DFT (r2SCAN) run on Sc3Zn (Immm, #71) finished: ħω_p (intraband, unscreened) = 2.88 eV, smallest principal Drude plasma energy ħω_p = 2.36 eV, lowest volume plasmon energy E_p = 13.08 eV, −ε_1/ε_2 at 633 nm = 0.04, solar absorptance α_s (opaque) = 45 %, VLT (10 nm film) = 28 %
DFT (r2SCAN) run on Mg3Pt4Si2 (C2/m, #12) finished: ħω_p (intraband, unscreened) = 5.59 eV, smallest principal Drude plasma energy ħω_p = 4.64 eV, lowest volume plasmon energy E_p = 17.25 eV, −ε_1/ε_2 at 633 nm = 0.56, solar absorptance α_s (opaque) = 32 %, VLT (10 nm film) = 27 %